First-principles data

MACE-MPA-0 (machine-learned potential) run on ZrCoSi (P4/nmm) finished: elastic constant C44 = 91.87 GPa, Poisson's ratio (Hill average) = 0.258, longitudinal speed of sound in a polycrystal = 6.826 km/s, transverse speed of sound in a polycrystal = 3.898 km/s, elastic Debye temperature = 522.1 K
GGA-PBEsol run on Hf2Co6B, (111)-oriented slab, ca. 9 Å thick, in the ordered crystal's own setting, outermost Co sites occupied by Fe finished: density of states within about 0.2 eV of the Fermi level = 0.946 states/eV per atom, spin polarisation near the Fermi level = -67.60 %, largest spin moment on one atom = 1.913 μB
rVV10 run on Th2S2SeH2 (R-3m), 2D sheet, 3 ML finished: electron affinity = 4.64 eV
HSE run on ScBiO3 (P21/c), (010) surface, 11.1 Å film finished: electron affinity = 3.02 eV
r²SCAN+rVV10 run on Y2Zn3Ge (Fmmm), neutral Y vacancy (next to 4 Ge and 8 Zn), 36-atom cell finished: density of states within about 0.4 eV of the Fermi level = 0.463 states/eV per atom
MACE-MPA-0 (machine-learned potential) run on ordered Cs2Ba0.5Ca0.5Cl2I0.5Br1.5 (Amm2) (remark: doubtful: the cell and its end members may not have kept one structure) finished: energy of mixing from Cs4Ca2Cl4IBr3 and Cs4Ba2Cl4IBr3 in the Amm2 structure = -4.659 meV/atom
GGA-PBEsol run on ZrNi5B2(100) slab (Immm), 8.4 Å thick finished: density of states within about 0.2 eV of the Fermi level = 0.528 states/eV per atom
HSE run on Mn2Cr3GaS8 (R-3m), neutral V_Cr, 28 atoms/cell finished: computed widest gap near the Fermi level = 0.454 eV, computed gap between filled and empty levels = 0.000 eV, net spin moment of the cell = 2 μB, largest spin moment on one atom = 4.254 μB
r²SCAN+rVV10 run on AuSn3Sb (P21/c), (001) surface, 11.9 Å film finished: work function = 4.29 eV
HSE run on Zr2TiC3 (I4/mmm), neutral H_i, 30 atoms/cell finished: density of states within about 0.4 eV of the Fermi level = 0.119 states/eV per atom
HSE run on Y4Ga3Au (Cm) finished: computed band gap = 0.00 eV
HLE17 run on Ga3Al3P5As (P2), neutral P_Al (next to 1 As and 3 P), 24 atoms/cell finished: largest spin moment on one atom = 0.012 μB